- MoIr2 (space group Pnma), vacancy: Ir1: r2SCAN, with the LDA for the positron, unrelaxed (remark: may be much too long) positron lifetime with Ir1 missing 193 ps